Crystal & System & Theory & Remark & Initial-state O 1s core-level shift (CLS) from the mean O binding energy in the defect-free film [eV] & Initial-state ΔBE(O 1s) vs. the same atom without the defect [eV] \\
\hline
amorphous In-Ga mixed oxide with a molar In-to-Ga ratio of 1:5 & O atom (bonded to 2 In and 1 Ga; 3.05 Å from the defect) at an O vacancy holding one H (charge -1; as H on metal; the missing O was bonded to 1 In and 2 Ga; nearest metals Ga at 1.7 Å, In at 1.8 Å, Ga at 2.2 Å, Ga at 3.2 Å and Ga at 3.3 Å) & r2SCAN & not checked against measurements; a learned potential made the glass; metals trap two of the electrons, and in HSE06 such forms are almost never as stable as charge +1; without the cell's charged background, about 0.2 eV higher per unit of positive charge; with the core hole its sign may differ & -0.33 & -0.29 \\
amorphous Ga-Zn mixed oxide with a molar Ga-to-Zn ratio of 1:1 & O atom (bonded to 3 Ga; 3.16 Å from the defect) at an O vacancy (charge 0; the missing O was bonded to 2 Ga and 1 Zn; nearest metals Ga at 1.2 Å, Ga at 1.6 Å, Zn at 2.1 Å, Zn at 2.8 Å and Ga at 3.2 Å) & r2SCAN & not checked against measurements; a learned potential made the glass; with the core hole its sign may differ & 0.15 & -0.13 \\
amorphous In-Ga mixed oxide with a molar In-to-Ga ratio of 1:1 & O atom (bonded to 2 In and 1 Ga; 2.95 Å from the defect) at an O vacancy (charge +2; the missing O was bonded to 3 In and 1 Ga; nearest metals In at 2.1 Å, Ga at 2.2 Å, In at 2.3 Å, In at 2.6 Å and Ga at 3.4 Å) & r2SCAN & not checked against measurements; a learned potential made the glass; without the cell's charged background, about 0.2 eV higher per unit of positive charge; with the core hole its sign may differ & 0.26 & 0.43 \\
amorphous In-Zn mixed oxide with a molar In-to-Zn ratio of 1:2 & O atom (bonded to 3 In and 1 Zn; 2.73 Å from the defect) at an O vacancy holding one H (charge -1; as H on metal; the missing O was bonded to 3 In and 1 Zn; nearest metals In at 2.2 Å, In at 2.2 Å, Zn at 2.3 Å, In at 2.3 Å and In at 3.1 Å) & r2SCAN & not checked against measurements; a learned potential made the glass; it may ionize in a larger cell; metals trap two of the electrons, and in HSE06 such forms are almost never as stable as charge +1; without the cell's charged background, about 0.2 eV higher per unit of positive charge; with the core hole its sign may differ & 0.15 & -0.02 \\
amorphous In-Ga-Zn oxide (In:Ga:Zn = 1:4:1) & O atom (bonded to 1 In, 2 Ga and 1 Zn; 3.05 Å from the defect) at an O vacancy holding one H (charge +1; as H on metal; the missing O was bonded to 1 In and 3 Ga; nearest metals Ga at 1.9 Å, Ga at 2.1 Å, Ga at 2.5 Å, In at 2.5 Å and Ga at 3.2 Å) & r2SCAN & not checked against measurements; a learned potential made the glass; without the cell's charged background, about 0.2 eV higher per unit of positive charge; with the core hole its sign may differ & 0.15 & 0.04 \\
amorphous oxide with a metal composition of In:Ga:Zn = 2:3:1 & O atom (bonded to 2 In and 1 Ga; to 2 In and 2 Ga without the defect; 2.41 Å from the defect) at an O vacancy (charge 0; the missing O was bonded to 1 In and 2 Ga; nearest metals Ga at 1.6 Å, In at 1.7 Å, Ga at 2.2 Å, Zn at 2.9 Å and In at 3.1 Å) & r2SCAN & not checked against measurements; a learned potential made the glass; with the core hole its sign may differ & 0.03 & -0.05 \\
amorphous In-Zn mixed oxide with a molar In-to-Zn ratio of 2:1 & O atom (bonded to 2 In and 1 Zn; 1.77 Å from the defect) at interstitial H (charge -1; as a hydroxyl; nearest metals In at 2.6 Å, In at 2.8 Å, In at 2.8 Å, In at 2.8 Å and In at 3.2 Å) & r2SCAN & not checked against measurements; a learned potential made the glass; it may ionize in a larger cell; metals trap two of the electrons, and in HSE06 such forms are almost never as stable as charge +1; includes a lasting rearrangement of the glass; without the cell's charged background, about 0.2 eV higher per unit of positive charge; with the core hole its sign may differ & 0.19 & 0.07 \\
amorphous Ga-Zn mixed oxide with a molar Ga-to-Zn ratio of 5:1 & O atom (bonded to 2 Ga and 1 Zn; 1.81 Å from the defect) at interstitial H (charge -1; as a hydroxyl; nearest metals Ga at 2.3 Å, Zn at 2.4 Å, Ga at 2.6 Å, Ga at 3.1 Å and Zn at 3.2 Å) & r2SCAN & not checked against measurements; a learned potential made the glass; metals trap two of the electrons; without the cell's charged background, about 0.2 eV higher per unit of positive charge; with the core hole its sign may differ & 0.10 & 0.07 \\
amorphous In-Ga-Zn oxide (In:Ga:Zn = 4:1:1) & O atom (bonded to 3 In and 1 Ga; 3.75 Å from the defect) at an O vacancy with one H 3.6 Å away (charge -1; as H on metal; the missing O was bonded to 2 In, 1 Ga and 1 Zn; the metals nearest to the vacant site are Zn at 1.8 Å, In at 1.8 Å, Zn at 2.5 Å, In at 2.7 Å and In at 3.5 Å) & r2SCAN & not checked against measurements; a learned potential made the glass; it may ionize in a larger cell; metals trap two of the electrons, and in HSE06 such forms are almost never as stable as charge +1; without the cell's charged background, about 0.2 eV higher per unit of positive charge; with the core hole its sign may differ & 0.05 & 0.09 \\
amorphous-phase Ga2O3 & O atom (bonded to 3 Ga; 2.20 Å from the defect) at an O vacancy holding two H (charge 0; as two H on metals; the missing O was bonded to 3 Ga; nearest metals Ga at 1.6 Å, Ga at 2.0 Å, Ga at 2.1 Å, Ga at 3.0 Å and Ga at 3.6 Å) & r2SCAN & not checked against measurements; a learned potential made the glass; with the core hole its sign may differ & 0.30 & -0.02 \\
amorphous oxide with a metal composition of In:Ga:Zn = 1:2:1 & O atom (bonded to 1 In, 2 Ga and 1 Zn; 2.82 Å from the defect) at interstitial H (charge -1; as H on metal; nearest metals Zn at 1.6 Å, Zn at 1.8 Å, Zn at 2.9 Å, In at 3.3 Å and Ga at 3.5 Å) & r2SCAN & not checked against measurements; a learned potential made the glass; usually not the lowest form at this charge; includes a lasting rearrangement of the glass; without the cell's charged background, about 0.2 eV higher per unit of positive charge; with the core hole its sign may differ & 0.46 & -0.12 \\
amorphous In2O3 & O atom (bonded to 3 In; 3.06 Å from the defect) at an O vacancy (charge 0; the missing O was bonded to 4 In; nearest metals In at 1.9 Å, In at 2.1 Å, In at 2.3 Å, In at 2.8 Å and In at 3.9 Å) & r2SCAN & not checked against measurements; a learned potential made the glass; the structure isn't a minimum in HSE06; it may ionize in a larger cell; with the core hole its sign may differ & -0.61 & 0.02 \\